At the DFT (PBE) level, the (001) surface plane of CdAl₅ (P2/m, #10) (14.4 Å thick) shows an avg. NN distance rNN of 2.868 Å, a slab thickness between the outermost nuclei of 12.23 Å and a shortest interatomic distance of 2.795 Å.

At the r2SCAN meta-GGA level, the (112̄0) surface plane of Ga₂Al₃As₅ (Cm, #8) (8.0 Å thick) shows an avg. NN distance rNN of 2.432 Å, a slab thickness between the outermost nuclei of 6.515 Å and a shortest interatomic distance of 2.419 Å.

According to DFT (PBE), the (001) surface plane of WMo₆ (C2/m, #12) (5.2 Å thick) has an avg. NN distance rNN of 2.551 Å, a slab thickness between the outermost nuclei of 4.148 Å and a shortest interatomic distance of 2.515 Å.

At the DFT (PBEsol) level, the (100) surface plane of IrPtSi₂ (Pmn2₁, #31) (5.3 Å thick) shows an avg. NN distance rNN of 2.355 Å, a slab thickness between the outermost nuclei of 3.410 Å and a shortest interatomic distance of 2.325 Å.

According to DFT (PBE), the (101̄0) surface plane of NiZnSn₂ (P3̄m1, #164) (11.0 Å thick) has an avg. NN distance rNN of 2.569 Å, a slab thickness between the outermost nuclei of 9.457 Å and a shortest interatomic distance of 2.528 Å.

At the DFT (PBEsol) level, the (112̄0) surface plane of Ga₅As₄Sb (R3m, #160) (6.1 Å thick) shows an avg. NN distance rNN of 2.466 Å, a slab thickness between the outermost nuclei of 4.938 Å and a shortest interatomic distance of 2.429 Å.

At the DFT (PBEsol) level, the (100) surface of Sb2POCl (P4/nmm) (5.8 Å film) shows an avg. NN distance rNN of 2.413 Å, a slab thickness between the outermost nuclei of 3.849 Å and a shortest interatomic distance of 2.009 Å.

At the DFT (PBE) level, the (010) surface of InGa2Al2As5 (Cm) (8.2 Å film) shows an avg. NN distance rNN of 2.485 Å, a slab thickness between the outermost nuclei of 6.818 Å and a shortest interatomic distance of 2.447 Å.

At the DFT (PBEsol) level, the (010) surface of Hf2CoNi3Si4 (Cm) (3.7 Å film) (remark: doubtful: the cells may differ in a second way, such as a distortion that only some of them made, so their differences needn't come from the stated change) shows an avg. NN distance rNN of 2.283 Å, a slab thickness between the outermost nuclei of 3.006 Å and a shortest interatomic distance of 2.186 Å.

According to DFT (PBE), the (001) surface of Sr2CuO4 (I4/mmm) (12.4 Å film) has an avg. NN distance rNN of 2.119 Å, a slab thickness between the outermost nuclei of 10.10 Å and a shortest interatomic distance of 1.946 Å.

At the DFT (PBE) level, the (101) surface of YCo2B2 (I4/mmm) (13.3 Å film) shows an avg. NN distance rNN of 2.140 Å, a slab thickness between the outermost nuclei of 11.97 Å and a shortest interatomic distance of 1.902 Å.

According to DFT (PBE), the (0001) surface plane of D019 MoCo₃ (P6₃/mmc, #194) (8.2 Å thick) has an avg. NN distance rNN of 2.456 Å, a slab thickness between the outermost nuclei of 6.077 Å and a shortest interatomic distance of 2.452 Å.

According to DFT (PBEsol), the (11-20) surface of NaCrSe2 (R-3m) (5.6 Å film) has an avg. NN distance rNN of 2.559 Å, a slab thickness between the outermost nuclei of 4.281 Å and a shortest interatomic distance of 2.399 Å.

According to DFT (PBE), the (110) surface plane of BeZnO₂ (I4̄2d, #122) (7.6 Å thick) has an avg. NN distance rNN of 1.688 Å, a slab thickness between the outermost nuclei of 6.411 Å and a shortest interatomic distance of 1.534 Å.

According to DFT (PBEsol), the (112̄0) surface plane of RuRh (P6̄m2, #187) (6.7 Å thick) has an avg. NN distance rNN of 2.569 Å, a slab thickness between the outermost nuclei of 5.224 Å and a shortest interatomic distance of 2.524 Å.

According to DFT (PBEsol), the (100) surface plane of SbSe₃ (P4/mmm, #123) (5.8 Å thick) has an avg. NN distance rNN of 2.463 Å, a slab thickness between the outermost nuclei of 5.786 Å and a shortest interatomic distance of 2.286 Å.

According to DFT (PBEsol), the (001) surface plane of ZnSnSb₂ (P4̄m2, #115) (18.8 Å thick) has an avg. NN distance rNN of 2.870 Å, a slab thickness between the outermost nuclei of 18.39 Å and a shortest interatomic distance of 2.822 Å.

At the DFT (PBE) level, a (010)-cut slab of Ta₂O₅ (roughly 13 Å in thickness, outermost O sites occupied by S) shows an avg. NN distance rNN of 2.057 Å, a thickness d from the bottommost to the topmost atom of 13.11 Å and a nearest-neighbor distance between a substituted site and the rest of the film of 2.327 Å.

According to DFT (PBEsol), the (100) surface plane of SiC (Ama2, #40) (7.2 Å thick) has an avg. NN distance rNN of 1.720 Å, a slab thickness between the outermost nuclei of 7.690 Å and a shortest interatomic distance of 1.405 Å.

According to r2SCAN meta-GGA, the (010) surface of GeZrO4 (Cmmm) (6.7 Å film) has an avg. NN distance rNN of 1.904 Å, a slab thickness between the outermost nuclei of 6.097 Å and a shortest interatomic distance of 1.828 Å.

At the r2SCAN meta-GGA level, the (0001) surface of α-quartz SiO2 (P3221) (5.5 Å film) shows an avg. NN distance rNN of 1.567 Å, a slab thickness between the outermost nuclei of 4.513 Å and a shortest interatomic distance of 1.514 Å.

At the DFT (PBE) level, the (100) surface of LaNi2P2 (I4/mmm) (6.0 Å film) shows an avg. NN distance rNN of 2.376 Å, a slab thickness between the outermost nuclei of 4.257 Å and a shortest interatomic distance of 2.179 Å.

At the PBE+D3(BJ) level, a two-dimensional crystal of ReSTe (P6₃mc, #186) (layer number N = 1) shows an avg. NN distance rNN of 2.506 Å, a thickness d from the bottommost to the topmost atom of 3.571 Å and a lattice parameter a of 3.201 Å.

According to DFT (PBEsol), the (101̄1) surface plane of AlB2-type ScB₂ (P6/mmm, #191) (10.7 Å thick) has an avg. NN distance rNN of 1.982 Å, a slab thickness between the outermost nuclei of 8.816 Å and a shortest interatomic distance of 1.729 Å.

According to DFT (PBEsol), a (100)-cut slab of In (roughly 8 Å in thickness, outermost In sites occupied by Al) has an avg. NN distance rNN of 2.871 Å, a thickness d from the bottommost to the topmost atom of 5.646 Å and a nearest-neighbor distance between a substituted site and the rest of the film of 2.823 Å.

According to DFT (PBEsol), the (101̄0) surface plane of CaCdPb (P6̄2m, #189) (6.7 Å thick) has an avg. NN distance rNN of 3.054 Å, a slab thickness between the outermost nuclei of 5.383 Å and a shortest interatomic distance of 2.939 Å.

At the DFT (PBEsol) level, the (110) surface plane of zinc-blende CdO (5.4 Å thick) shows an avg. NN distance rNN of 2.109 Å, a slab thickness between the outermost nuclei of 3.609 Å and a shortest interatomic distance of 2.073 Å.

According to DFT (PBE), the (100) surface plane of PbSiGe₂ (Pmn2₁, #31) (4.2 Å thick) has an avg. NN distance rNN of 2.605 Å, a slab thickness between the outermost nuclei of 3.116 Å and a shortest interatomic distance of 2.487 Å.

According to DFT (PBE), the (0001) surface of alpha-Ti (P63/mmc) (13.9 Å film) has an avg. NN distance rNN of 2.779 Å, a slab thickness between the outermost nuclei of 11.40 Å and a shortest interatomic distance of 2.746 Å.

At the PBE+D3(BJ) level, a two-dimensional crystal of HfZrS₄ (P2/m, #10) (layer number N = 1) shows an avg. NN distance rNN of 2.544 Å, a thickness d from the bottommost to the topmost atom of 2.919 Å, a lattice parameter a of 3.629 Å and a length of lattice vector b of 6.283 Å.

At the DFT (PBEsol) level, the (010) surface plane of TiSiN₂O (Cc, #9) (5.8 Å thick) shows an avg. NN distance rNN of 1.687 Å, a slab thickness between the outermost nuclei of 5.474 Å and a shortest interatomic distance of 1.611 Å.

According to DFT (PBEsol), the (010) surface plane of Sr2PbO4-type Cd₂SnO₄ (10.0 Å thick) has an avg. NN distance rNN of 2.095 Å, a slab thickness between the outermost nuclei of 8.595 Å and a shortest interatomic distance of 2.034 Å.